Computed values

We ran rev-vdW-DF2 on SiHCH₂CHCH₂(ads) → CH₂CHCH₂(ads) + SiH(ads) on PtSi(011) with Si termination, axes b < a < c (remark: the saddle has no imaginary mode on a rigid slab) and found that its C-Si separation at the saddle point for the dissociating bond is 2.91 Å, its Q_ads^TS (Bader, net) is 0.01 e and its ZPVE correction to the forward barrier height is -0.04 eV.
When SiH₂CH₃* dissociation into CH₃* and SiH₂* on the Co/Si-terminated CoSi(100) surface is calculated with rev-vdW-DF2, the C-Si separation at the saddle point for the dissociating bond is 2.31 Å, the imaginary frequency of the transition state (magnitude, rigid slab) is 221 cm^-1, the Q_ads^TS (Bader, net) is -0.13 e and the ZPVE correction to the forward barrier height is -0.07 eV.